Simulation summary

ReSTe in P-1, sheet, 3 layers; r²SCAN+D3(BJ); cleavage energy 0.46 J m-2
L21 HfAu2In; SCAN+rVV10; mean density of states in a window of roughly ±0.4 eV centred on EF 0.293 states/eV per atom
GaBNP in Pmc21, Ge_{B} center, 1 in 8; LDA; calculated E_LUMO − E_HOMO 0.000 eV
TaMoN in P4/nmm, Ni_{Mo} center, 1 in 8; r²SCAN; mean density of states in a window of roughly ±0.4 eV centred on EF 0.406 states/eV per atom
Si7Ge4Sn3 in Cm, neutral V_{Sn} center (next to 3 Si and 1 Sn), 42-atom cell, from the pure elements; r²SCAN (remark: doubtful); defect formation enthalpy ΔHf 2.80 eV
gupeiite (triiron silicide), Au_{Fe} center (next to 8 Fe), 1 in 24; r²SCAN; a-axis lattice constant 5.670 Å; mean dopant-site bond length (CN = 8) 2.504 Å; atomic volume change ΔΩ/Ω0 2.620 %
(010)-oriented Sr3PdP4 surface in Immm, 13.6 Å film; r²SCAN; average nearest-neighbour interatomic distance 2.535 Å; film thickness (nucleus to nucleus) 13.10 Å; shortest interatomic contact 2.128 Å
PdP2S6 in C2, sheet, 2 layers; LDA; ionization energy 6.11 eV
Si2GeN4 in P21/m, neutral V_{Si} center (site 2 of 2), 28-atom cell; r²SCAN; average outward breathing displacement of the defect's nearest neighbours 0.125 Å; maximum host-atom displacement Δr_max 0.165 Å
(001)-oriented AuCu2 surface in I41/amd, 23.0 Å film; r²SCAN+rVV10+SOC; mean density of states in a window of roughly ±0.2 eV centred on EF 0.298 states/eV per atom
Ca4Ag3AuPb8 in I-42m; PET-OMat-S (machine-learned potential); volume per atom 27.2 Å^3/atom
Ag7Cu2 in C2/m, (100) surface, 17.3 Å film; r²SCAN; average nearest-neighbour interatomic distance 2.696 Å; film thickness (nucleus to nucleus) 16.08 Å; shortest interatomic contact 2.471 Å